Computed values

formula; space group; system; theory; calculated band gap [eV]; measured
LaAgMg5; P4/mmm; -; r²SCAN+SOC; 0.00; -
Ti2ZrCaO7; C2, no. 5; -; DSH; 7.07; -
NiRu2W; P4/mmm, no. 123; +2% axial strain in the [001] direction; DFT-r2SCAN; 0.00; -
TaAgCl6; R-3, no. 148; -; BEEF-vdW; 2.19; -
Pb2SrSiCl2; C2/m, no. 12; -; HISS; 0.00; -
LaTa2Ge2; I4/mmm; -; DFT-r2SCAN; 0.00; -
AlAuHf; F-43m, no. 216; +1% isotropic strain within the (001) plane; DFT-r2SCAN; 0.76; -
PdTa; P4/nmm, no. 129; +1.5% isotropic strain within the (001) plane; DFT-HSE06; 0.00; -
TaScSr2O6; P4/mmm, no. 123; -; ωB97X; 9.60; -
CaLi2InS4; I-42m; on the lattice of CaAg2InS4; DFT-r2SCAN; 0.00; -
vanadium monoxide; P4/nmm, no. 129; sheared by +2.25% between the [100] and [001] axes; HSEsol; 0.00; -
PbSrTeO6; P312, no. 149; sheared by +3% between the [0001] and [11-20] axes; DFT-HSE06; 3.36; -
Zn5BeO6; P31m, no. 157; -; DFT-HSE06; 3.09; -
Hg2CdS2Se; Cmc2_1, no. 36; -; EV93; 0.48; -
LuOH; R-3m, no. 166; -; DFT-HSE06; 4.00; -
In4PAsSb2; R3m, no. 160; under 0.5 GPa pressure; DFT-HSE06; 0.00; -
ZrBaAs2O8; C2/m, no. 12; -; GW (G0W0@HSE06); 7.24; -
silver aluminium telluride; I-42d, no. 122; -0.8% isotropic strain within the (110) plane; DFT-HSE06; 2.09; unstrained AgAlTe2 (chalcopyrite, I-42d): band gap 2.2 eV
Sc4As3Se; Pm-3m, no. 221; -; DFT (LDA); 0.00; -
Cd3Zn2Se2Te3; Imm2; +2% biaxial strain in the (010) plane; HLE16; 1.40; -
CdI2-type hafnium diselenide; -; -; r²SCANh; 1.31; band gap 1.1 eV
AcCuOTe; P4/nmm; +2% biaxial strain in the (001) plane; DD-RSH-CAM; 2.61; -
InAlGa2O6; Cm; -; DFT-PBEsol; 2.19; -
CaGeIn4Se8; R3m, no. 160; -; DFT-r2SCAN; 0.00; -
GaIn2AlO6; P-6m2, no. 187; cell parameters taken from ScIn2GaO6; CAM-B3LYP; 5.96; -
CdZnOS; Cc, no. 9; -; PBEsol+D3(BJ); 0.46; -
Ge3Bi2Se2Te4; R3m, no. 160; -; DFT (LDA); 0.00; -
Be2Hg2SSe3; P3m1, no. 156; cell parameters taken from Cd2Be2SSe3; B3LYP; 1.36; -
AlCuRu2; Fm-3m, no. 225; -; HISS; 0.00; -
HgZn3S2Se2; Pm; +3% uniaxial strain along [100], other dimensions held; DFT-HSE06; 1.65; -
CaSrO2; P4/mmm, no. 123; under 4 GPa pressure; r²SCAN-L; 3.49; -
AlGeO3; P-31m; -; DFT-HSE06; 5.04; -